crystal; symmetry; case; functional; IP [eV]
silver metaborate; I-42d, no. 122; (110) surface plane, 14.8 Å thin film; LDA; 6.06
Ba2MgF6; -; (100) film, about 8 Å thick (on the ordered crystal's own axes), with Cl for the outermost F; HSE06; 8.08
LiScSi2O6 clinopyroxene; C2/c, no. 15; (001) surface plane, 7.5 Å thin film; PBEsol; 5.94
KGeTe3; P-1, no. 2; (001) surface plane, 19.6 Å thin film; r2SCAN; 3.74
InAl3P2As2; R3m, no. 160; (11-20) surface plane, 4.0 Å thin film; rev-vdW-DF2; 5.75
Hg2ZnSTe2; I-4m2, no. 119; (100) surface plane, 6.5 Å thin film; HSE06; 5.46
CoFCl; P21/m; sheet, 1 layer; mTASK; 6.39
HfTiPt2Se8; -; Nb replacing Pt (Nb_Pt) (site 1 of 2) in a sheet, 1/4 substitution; HSE06; 5.64